Simulation summary

[ωB97X-D3(BJ)] gas-phase formation of IrH2F4 and SiH3F from IrHF5 and SiH4 via ligand exchange: d(Ir-F) for the reacting bond of reactant 1 = 1.91 angstrom, Ir–F Mayer bond order in the first reactant (reacting bond) = 0.77, net charge on the Ir atom in reactant 1 by Hirshfeld partitioning = 0.77 e, bond distance d(Si–H) (reactant 2, reacting bond) = 1.48 angstrom, Mayer bond order of the reacting Si-H bond in the second reactant = 0.96, Hirshfeld (stockholder) charge of silicon in the second reactant = 0.29 e